{"formula": "KCdScTe₃", "sg": "Cmcm", "xc": "r2SCAN, of the electrons alone, at long wavelengths", "index of refraction": 2.679, "birefringence δ": 0.618}
{"formula": "MgIn₂Cl₄", "sg": "I4/mmm", "xc": "DD-r2SCANH with spin-orbit coupling", "computed band-gap energy [eV]": 4.8}